Simulation summary

PBEsol+DMFT gives NaCrF6 in Fm-3m a largest long-lived d-shell local moment in the paramagnetic state of 0.988 μ_B and a maximum instantaneous local moment of a d shell of 1.659 μ_B.
PBEsol+DMFT predicts that VCu3 in Pm-3m has a largest long-lived d-shell local moment in the paramagnetic state of 2.958 μ_B and a maximum instantaneous local moment of a d shell of 3.232 μ_B.
PBEsol+DMFT predicts that TiSTe in P2/m has a largest long-lived d-shell local moment in the paramagnetic state of 0.103 μ_B, a maximum instantaneous local moment of a d shell of 1.524 μ_B and a quasiparticle mass renormalization of 1.126.
PBEsol+DMFT predicts that CoAg in P3m1 (on the lattice of CoCu) has a largest long-lived d-shell local moment in the paramagnetic state of 0.582 μ_B, a maximum instantaneous local moment of a d shell of 1.521 μ_B and a quasiparticle mass renormalization of 1.832.
PBEsol+DMFT gives Ru2CoAl2 in I4/mmm a largest long-lived d-shell local moment in the paramagnetic state of 1.573 μ_B, a maximum instantaneous local moment of a d shell of 1.923 μ_B and a quasiparticle mass renormalization of 2.928.
PBEsol+DMFT predicts that B2 CoFe in Pm-3m (+4.5% (110) biaxial strain, out-of-plane dimension fixed) has a largest long-lived d-shell local moment in the paramagnetic state of 2.490 μ_B and a maximum instantaneous local moment of a d shell of 2.730 μ_B.
PBEsol+DMFT predicts that Ti4TaCrC4 in P3m1 has a largest long-lived d-shell local moment in the paramagnetic state of 0.745 μ_B, a maximum instantaneous local moment of a d shell of 2.042 μ_B and a quasiparticle mass renormalization of 1.426.
PBEsol+DMFT predicts that B20 manganese silicide ((110)-plane biaxial strain: +1%) has a largest long-lived d-shell local moment in the paramagnetic state of 0.711 μ_B, a maximum instantaneous local moment of a d shell of 1.984 μ_B and a quasiparticle mass renormalization of 1.875.
PBEsol+DMFT predicts that Cs2LiVI6 in P-3m1 has a largest long-lived d-shell local moment in the paramagnetic state of 2.167 μ_B and a maximum instantaneous local moment of a d shell of 2.426 μ_B.
PBEsol+DMFT gives ZnRhSi2 in P4/nmm a largest long-lived d-shell local moment in the paramagnetic state of 0.040 μ_B, a maximum instantaneous local moment of a d shell of 1.114 μ_B and a quasiparticle mass renormalization of 1.022.
PBEsol+DMFT predicts that MnIrCoGe in F-43m has a largest long-lived d-shell local moment in the paramagnetic state of 3.595 μ_B and a maximum instantaneous local moment of a d shell of 3.747 μ_B.
PBEsol+DMFT predicts that LiNi4Sb2 in R-3m has a largest long-lived d-shell local moment in the paramagnetic state of 0.111 μ_B, a maximum instantaneous local moment of a d shell of 0.994 μ_B and a quasiparticle mass renormalization of 1.483.
PBEsol+DMFT predicts that CoSn in Pm-3m (cell parameters taken from CoAl) has a largest long-lived d-shell local moment in the paramagnetic state of 0.129 μ_B, a maximum instantaneous local moment of a d shell of 1.208 μ_B and a quasiparticle mass renormalization of 1.283.
PBEsol+DMFT predicts that MnPtSn in F-43m (cell parameters taken from UPtSn) has a largest long-lived d-shell local moment in the paramagnetic state of 4.163 μ_B and a maximum instantaneous local moment of a d shell of 4.231 μ_B.
PBEsol+DMFT gives Gd2Rh3Al in R-3m a largest long-lived d-shell local moment in the paramagnetic state of 0.053 μ_B, a maximum instantaneous local moment of a d shell of 1.185 μ_B and a quasiparticle mass renormalization of 1.052.
PBEsol+DMFT predicts that Sc2Co2Al in Immm has a largest long-lived d-shell local moment in the paramagnetic state of 0.152 μ_B, a maximum instantaneous local moment of a d shell of 1.408 μ_B and a quasiparticle mass renormalization of 1.226.